According to r2SCAN+D3(BJ)-ATM, Cs4SiGeS6 (space group Cm) (remark: doubtful: it includes the strain energy of another functional's geometry) has an E_mix (ref. Cs2SiS3 and Cs2GeS3, both C2/m) of 0.793 meV atom⁻¹.